DFT results

[r2SCAN] Co substituting for Cu at the coincidence interface of Al-terminated θ-CuAl2(001) with Ti(0001), 1 solute per 1.08 nm², 3:15 surface unit cell match, twist angle 15°, Ti strain 0.1% and -3.6% (remark: not checked against measurements; an idealized interface, with no sites tried inside the Ti; the partner has distorted; the host has moments that may be an artifact; the interface was relaxed in a higher electronic state; the conductor would break within itself first; the fracture surfaces are metastable): substitutional-solute segregation energy to the CuAl2 fracture surface from bulk CuAl2 (negative for favorable segregation) = -0.19 eV
[r2SCAN] Si substituting for Al at the coincidence θ-CuAl2–TaN interface (Al-terminated CuAl2(001), Ta-terminated WC-type TaN(0001)), A = 1.08 nm² per solute, coincidence lattice of 3:15 surface meshes, azimuthal rotation 15°, TaN strained by 0.1% and -3.7% (remark: not checked against measurements; an idealized interface, with no sites tried inside the TaN; may depend strongly on the coverage; the host has moments that may be an artifact; the conductor would break within itself first; the fracture surfaces are metastable): substitutional-solute segregation energy to the CuAl2 fracture surface from bulk CuAl2 (negative for favorable segregation) = -0.61 eV